{"compound": "orthorhombic TiSi", "space_group": "#62", "system": "Fe dopant on a Ti site", "method": "r2SCAN", "q_Bader(Fe) [e]": 0.34, "Fe site moment, m(Fe) [μ_B]": 2.66, "trace of the relaxation volume tensor [Å^3]": -3.0, "nearest Fe–Si separation [angstrom]": 2.51, "nearest Fe–Ti separation [angstrom]": 3.17}
{"compound": "hexagonal NbN", "space_group": "#187", "system": "Fe_i migration", "method": "r2SCAN", "Bader charge on Fe at the saddle point [e]": 0.10, "μ(Fe) at the transition state [μ_B]": 0.52, "relaxation volume at the saddle point [Å^3]": 18.4, "minimum Fe-N distance at the transition state [angstrom]": 1.73, "minimum Fe-Nb distance at the transition state [angstrom]": 1.95}
{"compound": "hexagonal ZrB2", "space_group": "#191", "system": "Fe dopant on a B site", "method": "r2SCAN", "q_Bader(Fe) [e]": -0.65, "Fe site moment, m(Fe) [μ_B]": 1.64, "trace of the relaxation volume tensor [Å^3]": 10.4, "nearest Fe–B separation [angstrom]": 1.94}
{"compound": "cubic RuSi", "space_group": "#221", "system": "Fe diffusion via vacancies, substitutional on the Si site, paired with V_Si", "method": "r2SCAN", "Bader charge on Fe at the saddle point [e]": 0.66, "μ(Fe) at the transition state [μ_B]": 3.32, "relaxation volume at the saddle point [Å^3]": 1.8, "minimum Fe-Ru distance at the transition state [angstrom]": 2.32}
{"compound": "an extra Fe atom in hydrogenated amorphous silicon nitride (SiN:H) with 20% H", "system": "charge +1, mean over cells' lowest sites", "method": "r2SCAN", "remark": "the glass is a bond-switching model", "QTAIM charge of Fe [e]": 0.95, "M_tot [μ_B]": 3}